ordered Ge0.2Si0.8O2 (space group No. 22) was studied in hybrid DFT (HSE06), where its calculated widest gap near the Fermi level equals 7.057 eV and its calculated gap between filled and empty levels equals 7.057 eV.
Within DFT (r2SCAN), Ge1 Hf1 Rh1 (space group No. 157) is found to have a density of states within about 0.4 eV of the Fermi level of 0.533 states/eV per atom.
Within r²SCAN+SOC, a neutral Ti vacancy (13-fold site) in HfTi3N (space group Pmn21) (30-atom cell, from the pure elements) (remark: doubtful: it includes the strain energy of another functional's geometry) is found to have a formation energy of 3.1 eV.
Sr_La in Co1 In5 La1 (space group No. 123) (substitution level 1/4) was studied in DFT (PBEsol), where its density of states within about 0.4 eV of the Fermi level equals 0.456 states/eV per atom.
Within r²SCAN+D3(BJ), Vac_Ti^0 in S2 Se2 Sn1 Ti1 (space group No. 164) (54 atoms/cell) is found to have a mean outward shift of the defect site's first shell of neighbours of 0.097 Å and a largest shift of a host atom of 0.141 Å.
Within r²SCAN+D3(BJ), Sn_Sb (site 6 of 6) in Sb6 Se2 Te7 (space group No. 1) (substitution level 1/12) (remark: doubtful: it includes the strain energy of another functional's geometry) is found to have a substitution energy of -0.2 eV.
Within DFT (PBEsol), the (010) surface of TaNb2 (space group Cmmm) (13.9 Å film) is found to have a density of states within about 0.2 eV of the Fermi level of 1.403 states/eV per atom.
Within hybrid DFT (HSE06), Mo5Cr4 (space group I4/mmm) is found to have a density of states within about 0.4 eV of the Fermi level of 0.467 states/eV per atom.
The (001) surface of HoAu2 (space group I4/mmm) (4.5 Å film) was studied in HISS (remark: doubtful: it includes the strain energy of another functional's geometry), where its surface energy equals 1.2 J/m2.
Fe4Pt2Pd3 (space group C2/m) was studied in DFT (LDA), where its magnetic moment equals 1.5 μB/atom.
A neutral Sc vacancy (site 1 of 2) in ScAuGa (space group P-6m2) (36-atom cell, from the pure elements) was studied in r²SCAN+SOC (remark: doubtful: it includes the strain energy of another functional's geometry), where its formation energy equals 2.7 eV.
Mn substituting for Co (site 2 of 9) in Ir5Co9 (space group P3m1) (11.1% Mn) was studied in DFT (PBEsol), where its density of states within about 0.4 eV of the Fermi level equals 1.108 states/eV per atom, its spin polarisation near the Fermi level equals -14.74 %, its net spin moment of the cell equals 13.16 μB and its largest spin moment on one atom equals 1.718 μB.
Within GW (G0W0 from r²SCAN), Cd substituting for Cu in CuMoO4-III (space group P-1) (1 in 4) (remark: not the ground state) is found to have a calculated widest gap near the Fermi level of 2.401 eV and a calculated gap between filled and empty levels of 2.401 eV.
Co2 Ni2 Pt1 (space group No. 139) was studied in DFT (r2SCAN), where its density of states within about 0.2 eV of the Fermi level equals 0.995 states/eV per atom, its spin polarisation near the Fermi level equals -67.40 % and its largest spin moment on one atom equals 1.989 μB.
Cu_i^0 in Br2 I2 Zr1 (space group No. 2) (30-site supercell, all Δμ = 0 relative to the elemental phases) was studied in vdW-DF2 (remark: doubtful: it includes the strain energy of another functional's geometry), where its formation energy equals 1.5 eV.
Within r²SCAN+rVV10, Vac_Ag^0 in Ag1 Al5 Ni4 (space group No. 123) (40 atoms/cell) is found to have a density of states within about 0.4 eV of the Fermi level of 0.362 states/eV per atom.
Within DFT (r2SCAN), S_N (next to 6 Y) in N2 Sc1 Y1 (space group No. 164) (substitution level 1/24) is found to have a lattice constant a of 3.345 Å, a lattice constant c of 16.40 Å, a mean distance from the doped site to its 6 nearest neighbours of 2.563 Å and a change in volume per atom of 1.804 %.
Within BEEF-vdW, Hf1 Mg2 Pd9 (space group No. 123) is found to have a density of states within about 0.4 eV of the Fermi level of 0.798 states/eV per atom.
Within hybrid DFT (HSE06), rock-salt GaTe (remark: doubtful) is found to have a density of states within about 0.4 eV of the Fermi level of 0.434 states/eV per atom.
Al1 Hf3 N1 (space group No. 63) was studied in r²SCAN+D3(BJ)-ATM, where its volume equals 16 Å³/atom.
Au3 In1 Pd1 (space group No. 63) was studied in DFT (PBEsol), where its elastic Debye temperature equals 192.2 K.
Cu_In^0 in Cu9 In2 Ti1 (space group No. 12) (36 atoms/cell) was studied in DFT (PBEsol), where its density of states within about 0.4 eV of the Fermi level equals 0.536 states/eV per atom.
Within rev-vdW-DF2, I_Te (site 3 of 4) in Hf1 Sn1 Te4 (space group No. 156) (substitution level 1/16) is found to have a density of states within about 0.4 eV of the Fermi level of 0.457 states/eV per atom.
Within DFT (PBEsol), Se_As (site 1 of 3) in As4 B1 Ga7 Sb4 (space group No. 38) (substitution level 1/8) is found to have a calculated gap between filled and empty levels of 0.000 eV.